Calculations on N4UZr3 (P2/c) with r2SCAN meta-GGA yield an electrons per atom (filled shells, U 6d) of 2.0, a band centre from the Fermi level (filled shells, U 6d) of -4.47 eV, an electrons per atom (filled shells, U 5f) of 2.9, a band centre from the Fermi level (filled shells, U 5f) of -1.32 eV, an electrons per atom (filled shells, Zr 4d) of 2.4 and a band centre from the Fermi level (filled shells, Zr 4d) of -3.76 eV.
Calculations on Ca2FeGaO5 (Pnma) with r²SCAN+U yield an electrons per atom (filled shells, Fe 3d) of 5.7, a band centre from the valence band top (filled shells, Fe 3d) of -5.90 eV, an electrons per atom (filled shells, Ga 4s) of 0.5, a band centre from the valence band top (filled shells, Ga 4s) of -6.62 eV, an electrons per atom (filled shells, Ga 4p) of 0.8 and a band centre from the valence band top (filled shells, Ga 4p) of -4.31 eV.
With r2SCAN meta-GGA, we obtain for Al4Ca2NiPt3 (P-4m2) an electrons per atom (filled shells, Ni 3d) of 9.0, a band centre from the Fermi level (filled shells, Ni 3d) of -1.89 eV, an electrons per atom (filled shells, Pt 5d) of 9.2, a band centre from the Fermi level (filled shells, Pt 5d) of -4.05 eV, an electrons per atom (filled shells, Al 3p) of 2.3 and a band centre from the Fermi level (filled shells, Al 3p) of -3.44 eV.
With r2SCAN meta-GGA, we obtain for Li3MnN2 (Cmcm) an electrons per atom (filled shells, Mn 3d) of 5.5, a band centre from the Fermi level (filled shells, Mn 3d) of -2.92 eV, an electrons per atom (filled shells, N 2p) of 4.4 and a band centre from the Fermi level (filled shells, N 2p) of -4.25 eV.
Calculations on Al3FH2Li3O14P3 (P1) with r2SCAN meta-GGA yield an electrons per atom (filled shells, O 2p) of 5.1, a band centre from the valence band top (filled shells, O 2p) of -2.91 eV, an electrons per atom (filled shells, F 2p) of 5.7 and a band centre from the valence band top (filled shells, F 2p) of -4.27 eV.
Calculations on Ca6PbO8 (Fm-3m) with r2SCAN meta-GGA yield an electrons per atom (filled shells, Pb 6s) of 1.1, a band centre from the valence band top (filled shells, Pb 6s) of -6.60 eV, an electrons per atom (filled shells, Pb 6p) of 1.0, a band centre from the valence band top (filled shells, Pb 6p) of -2.74 eV, an electrons per atom (filled shells, O 2p) of 5.3 and a band centre from the valence band top (filled shells, O 2p) of -1.23 eV.
Calculations on MgNi2P (Cmcm) with r2SCAN meta-GGA yield an electrons per atom (filled shells, Ni 3d) of 8.9, a band centre from the Fermi level (filled shells, Ni 3d) of -2.29 eV, an electrons per atom (filled shells, P 3p) of 4.1 and a band centre from the Fermi level (filled shells, P 3p) of -5.47 eV.
Calculations on Ti3SnH2 (Ama2) with r2SCAN meta-GGA yield an electrons per atom (filled shells, Ti 3d) of 3.0, a band centre from the Fermi level (filled shells, Ti 3d) of -1.63 eV, an electrons per atom (filled shells, Sn 5s) of 1.4, a band centre from the Fermi level (filled shells, Sn 5s) of -8.06 eV, an electrons per atom (filled shells, Sn 5p) of 3.2 and a band centre from the Fermi level (filled shells, Sn 5p) of -2.83 eV.
With r²SCAN+rVV10, we obtain for H3KS (Pmc2_1) an electrons per atom (filled shells, K 3p) of 6.0, a band centre from the valence band top (filled shells, K 3p) of -13.09 eV, an electrons per atom (filled shells, H 1s) of 0.9, a band centre from the valence band top (filled shells, H 1s) of -6.01 eV, an electrons per atom (filled shells, S 3p) of 5.0 and a band centre from the valence band top (filled shells, S 3p) of -1.32 eV.
Calculations on La4N2S (C2/m) with r2SCAN meta-GGA yield an electrons per atom (filled shells, La 5d) of 1.8, a band centre from the Fermi level (filled shells, La 5d) of -2.21 eV, an electrons per atom (filled shells, La 4f) of 0.2, a band centre from the Fermi level (filled shells, La 4f) of -2.38 eV, an electrons per atom (filled shells, N 2p) of 3.9 and a band centre from the Fermi level (filled shells, N 2p) of -3.08 eV.
With r2SCAN meta-GGA, we obtain for SbTaV2 (P4_2/mmc) an electrons per atom (filled shells, Sb 5p) of 3.6 and a band centre from the Fermi level (filled shells, Sb 5p) of -4.54 eV.
Calculations on Ni2RhSb (C2/m) with r2SCAN meta-GGA yield an electrons per atom (filled shells, Ni 3d) of 8.9, a band centre from the Fermi level (filled shells, Ni 3d) of -1.80 eV, an electrons per atom (filled shells, Rh 4d) of 8.5, a band centre from the Fermi level (filled shells, Rh 4d) of -2.93 eV, an electrons per atom (filled shells, Sb 5s) of 1.5 and a band centre from the Fermi level (filled shells, Sb 5s) of -11.13 eV.
Calculations on Ag2Cl9HgRb3 (P-3m1) with r²SCAN+rVV10 yield an electrons per atom (filled shells, Rb 4p) of 6.0, a band centre from the Fermi level (filled shells, Rb 4p) of -9.71 eV, an electrons per atom (filled shells, Ag 4d) of 9.5, a band centre from the Fermi level (filled shells, Ag 4d) of -3.56 eV, an electrons per atom (filled shells, Hg 5d) of 9.9 and a band centre from the Fermi level (filled shells, Hg 5d) of -6.37 eV.
With r²SCAN+rVV10, we obtain for Cs3La2ScSe6 (C2/m) an electrons per atom (filled shells, Cs 5p) of 6.0, a band centre from the valence band top (filled shells, Cs 5p) of -8.13 eV, an electrons per atom (filled shells, La 5d) of 1.7, an electrons per atom (filled shells, La 4f) of 0.2, a band centre from the valence band top (filled shells, La 4f) of -0.70 eV and an electrons per atom (filled shells, Sc 3d) of 1.5.
Calculations on CdB5O7F3 (Cmc21) with r2SCAN meta-GGA yield an electrons per atom (filled shells, F 2p) of 5.6 and a band centre from the valence band top (filled shells, F 2p) of -3.58 eV.
Calculations on GaO5ScSr2 (Cmc2_1) with r2SCAN meta-GGA yield an electrons per atom (filled shells, Sc 3d) of 1.3, a band centre from the valence band top (filled shells, Sc 3d) of -1.75 eV, an electrons per atom (filled shells, Ga 4s) of 0.5, a band centre from the valence band top (filled shells, Ga 4s) of -5.28 eV, an electrons per atom (filled shells, Ga 4p) of 0.8 and a band centre from the valence band top (filled shells, Ga 4p) of -3.10 eV.
With r2SCAN meta-GGA, we obtain for MnPt3Sc2Si4 (P-4m2) an electrons per atom (filled shells, Sc 3d) of 1.8, a band centre from the Fermi level (filled shells, Sc 3d) of -2.21 eV, an electrons per atom (filled shells, Mn 3d) of 5.7, a band centre from the Fermi level (filled shells, Mn 3d) of -3.02 eV, an electrons per atom (filled shells, Pt 5d) of 8.9 and a band centre from the Fermi level (filled shells, Pt 5d) of -4.76 eV.
With r2SCAN meta-GGA, we obtain for F12Fr4Ga2KLi (R-3m) an electrons per atom (filled shells, F 2p) of 5.7 and a band centre from the valence band top (filled shells, F 2p) of -0.96 eV.
Calculations on La4IrAu2 (C2/m) with r2SCAN meta-GGA yield an electrons per atom (filled shells, Au 5d) of 9.5 and a band centre from the Fermi level (filled shells, Au 5d) of -5.05 eV.
Calculations on Pt5WZn4 (P4/mmm) with r2SCAN meta-GGA yield an electrons per atom (filled shells, W 5d) of 4.9, a band centre from the Fermi level (filled shells, W 5d) of -3.30 eV, an electrons per atom (filled shells, Pt 5d) of 9.2, a band centre from the Fermi level (filled shells, Pt 5d) of -3.72 eV, an electrons per atom (filled shells, Zn 3d) of 10 and a band centre from the Fermi level (filled shells, Zn 3d) of -7.48 eV.
With r2SCAN meta-GGA, we obtain for La2RuSn4 (Amm2) an electrons per atom (filled shells, La 5d) of 2.2, a band centre from the Fermi level (filled shells, La 5d) of -2.07 eV, an electrons per atom (filled shells, La 4f) of 0.1, a band centre from the Fermi level (filled shells, La 4f) of -1.38 eV, an electrons per atom (filled shells, Ru 4d) of 7.6 and a band centre from the Fermi level (filled shells, Ru 4d) of -2.10 eV.
With r2SCAN meta-GGA, we obtain for CsP3Zn4 (P4/mmm) an electrons per atom (filled shells, Cs 5p) of 6.0, a band centre from the valence band top (filled shells, Cs 5p) of -9.17 eV, an electrons per atom (filled shells, Zn 3d) of 10, a band centre from the valence band top (filled shells, Zn 3d) of -7.40 eV, an electrons per atom (filled shells, P 3p) of 4.7 and a band centre from the valence band top (filled shells, P 3p) of -2.80 eV.
Calculations on BrI4K4Rb (I4/m) with r²SCAN+rVV10 yield an electrons per atom (filled shells, Rb 4p) of 6.0, a band centre from the valence band top (filled shells, Rb 4p) of -9.29 eV, an electrons per atom (filled shells, K 3p) of 6.0, a band centre from the valence band top (filled shells, K 3p) of -12.21 eV, an electrons per atom (filled shells, I 5p) of 5.7 and a band centre from the valence band top (filled shells, I 5p) of -0.52 eV.
With r²SCAN+rVV10, we obtain for Ba2BiCa2OSb (I4mm) an electrons per atom (filled shells, Sb 5s) of 1.8, a band centre from the valence band top (filled shells, Sb 5s) of -8.19 eV, an electrons per atom (filled shells, Sb 5p) of 4.9, a band centre from the valence band top (filled shells, Sb 5p) of -1.32 eV, an electrons per atom (filled shells, O 2p) of 5.4 and a band centre from the valence band top (filled shells, O 2p) of -3.26 eV.